DFT results

RPBE//r2SCAN+rVV10 gives the reaction Hf-N-H* + AlMe3 → Hf-N-AlMe2* + CH4 (next cycle's ligand exchange; following N-H* + HfCl4 → N-HfCl3* + HCl and then N-HfCl3* + NH3 → N-HfCl2(NH2)* + HCl and then N-HfCl2(NH2)* + NH3 → N-HfCl(NH2)2* + HCl and then N-HfCl(NH2)2* + NH3 → N-Hf(NH2)3* + HCl; the grafted Hf is bonded to one N and two NH2 of the surface) on β-Si3N4(0001) with 6.0 NH2 and 6.0 NH per nm² (1.50 nm² cell) (remark: r2SCAN+rVV10 missed its lab check on barriers) an activation barrier (from the adsorbed state) of 1.28 eV, a transition-state energy (relative to the separated reactants) of 0.46 eV and a reverse barrier (from the adsorbed products) of 2.19 eV.
PBE0-D3(BJ) gives the gas-phase reaction AlHI2 → AlI2 + H a Al-H distance to the leaving ligand in the reactant of 1.568 Å, a total Wiberg-Mayer bond order to the leaving ligand of 0.88, a relaxed force constant of the bond that breaks of 224 N/m, a Bader charge on the leaving ligand in the reactant of -0.69 e and an electronic dissociation energy to unrelaxed fragments of 327 kJ/mol.
ωB97M-V//ωB97X-D3(BJ) predicts that the gas-phase ion-pair formation e⁻ + Al(C5Me5)Me2 → Al(C5Me5)Me⁺ + CH3⁻ + e⁻ (remark: not checked against measurements) has a thermochemical threshold energy at 0 K of 7.83 eV.
HSE06 ΔSCF on r2SCAN geometries gives a Zn atom (neighbours O at 1.90, 1.92, 1.99 and 2.13 Å; nearest metal Zn at 2.83 Å; 2.36 Å from the defect) at interstitial H (charge +1; as a hydroxyl; nearest metals Zn at 2.3 Å, Zn at 2.4 Å, Zn at 2.4 Å, Zn at 2.6 Å and Zn at 2.7 Å) in amorphous phase of In-Ga-Zn-O with 1:1:4 cation stoichiometry (remark: not checked against measurements; a learned potential made the glass; includes a lasting rearrangement of the glass; without the cell's charged background, about 0.2 eV higher per unit of positive charge) a core-level Zn 2p binding-energy shift (relative to its element's mean in the defect-free film) of -0.20 eV.